Sc8C4N (#166) / r2SCAN+rVV10 (remark: doubtful: the average over energy may be far from the value at the Fermi level itself, and can even change the other way) / D(E) averaged from about 0.4 eV below to about 0.4 eV above E_F 0.509 states/eV per atom